Calculated properties

formula; case; theory; remark; layer-resolved density of states at E_F for cation layer 1 [per eV per cation]; layer-resolved density of states at E_F for cation layer 2 [per eV per cation]; layer-resolved density of states at E_F for cation layer 3 [per eV per cation]; layer-resolved density of states at E_F for cation layer 4 [per eV per cation]; layer-resolved density of states at E_F for cation layer 5 [per eV per cation]; layer-resolved density of states at E_F for cation layer 6 [per eV per cation]
FE BaTiO₃ (tetragonal, P4mm, (001) orientation) between the Ni-terminated faces of two NiAl(001) electrodes shorted together; monodomain ferroelectric of 17 cation planes with TiO₂ terminations, CsCl-type NiAl epitaxially strained to it, atomically sharp interfaces, planes counted from the interface with negative bound polarization charge; r²SCAN+rVV10; not checked against measurements; 0.19; 0.0044; 0.021; 0.00030; 0.0072; 0.00018
a shorted capacitor of polar (Pca21) Hf0.5Zr0.5O2 (111) between Rh(111) electrodes; 8 cation planes thick, ordered alloy, fcc Rh strained to fit the film, abrupt single-domain model, polarization counted from cubic fluorite, planes counted from the interface that the polarization points away from; r²SCAN+rVV10; not checked against measurements; 0.050; 0.0030; 0.00013; 8.8e-06; 1e-05; 0.00020
tetragonal (P4mm) BaTiO₃(001) sandwiched between short-circuited Au(001) electrodes; 17 cation planes thick, ending in BaO, fcc Au strained to fit the film, abrupt single-domain model, planes counted from the interface that the polarization points away from; r²SCAN+rVV10; not checked against measurements; 0.0082; 0.017; 0.00031; 0.0016; 1.6e-05; 0.00013
a shorted capacitor of wurtzite Al0.75Sc0.25N (0001) between Co(0001) electrodes; 8 cation planes thick, ordered alloy with zigzag chains of the rarer cation, hcp Co strained to fit the film, abrupt single-domain model, planes counted from the interface that the polarization points away from; r²SCAN+rVV10; "not checked against measurements; an electrode reconstructed"; 0.016; 0.0020; 0.00019; 3.5e-05; 9.8e-05; 0.00057
a shorted capacitor of tetragonal (P4mm) BaTiO3 (001) between SrO-ended SrMoO3(001) electrodes; 17 cation planes thick, ending in TiO2, cubic perovskite SrMoO3 strained to fit the film, abrupt single-domain model, planes counted from the interface that the polarization points away from; r²SCAN+rVV10; not checked against measurements; 0.024; 0.00046; 0.0042; 7.6e-05; 0.0057; 0.00017
(0001)-oriented wurtzite-type AlN between W-terminated WN(0001) electrodes at zero bias; ferroelectric thickness 8 cation layers, mismatch strain applied to NiAs-type WN, abrupt junctions, one domain, layer 1 next to the electrode that P points away from; r²SCAN+rVV10; not checked against measurements; 0.012; 0.0010; 0.00011; 1.7e-05; 9.6e-05; 0.00064
short-circuited CoSi₂/o-Hf₀.₅Zr₀.₅O₂/CoSi₂ heterostructure (polar Pca2_1 phase, Si-terminated electrodes, all layers (001)-oriented); 8 cation planes thick, ordered alloy, fluorite-type CoSi2 strained to fit the film, abrupt single-domain model, polarization counted from cubic fluorite, with 1 O removed for each outermost cation at its top interface, polarized toward the top interface, planes counted from the interface that the polarization points away from; r²SCAN+rVV10; "not checked against measurements; the electrode is strained by up to 5.1%"; 0.055; 0.0073; 0.00032; 9.1e-05; 0.00067; 0.0067
orthorhombic (Pca2_1) Hf₀.₅Zr₀.₅O₂(001) ferroelectric capacitor with Ti-terminated TiN(111) electrodes at zero bias; 8 cation planes thick, ordered alloy, rock-salt TiN strained to fit the film, abrupt single-domain model, polarization counted from cubic fluorite, with 1/2 O removed for each outermost cation at its top interface, polarized toward the top interface, planes counted from the interface that the polarization points away from; r²SCAN+rVV10; "not checked against measurements; the film became distorted at an interface"; 0.23; 0.013; 0.0018; 0.00034; 0.0016; 0.021